{"formula": "RbBa2TaO5", "sg": "No. 71", "case": "-1.6% biaxial strain in the (010) plane", "xc": "GW (G0W0@HSE06)", "computed Eg (direct) [eV]": 5.285}
{"formula": "Ag2VPO6", "sg": "No. 12", "case": "+1% biaxial strain in the (010) plane", "xc": "v2-sregTM", "computed Eg (direct) [eV]": 1.984}
{"formula": "InGa2Sb3", "sg": "No. 119", "case": "at 2 GPa", "xc": "r2SCANh", "computed Eg (direct) [eV]": 0.793}
{"formula": "MgZrN2", "sg": "No. 166", "case": "-1% biaxial strain in the (0001) plane", "xc": "GLLB-SC", "computed Eg (direct) [eV]": 3.362}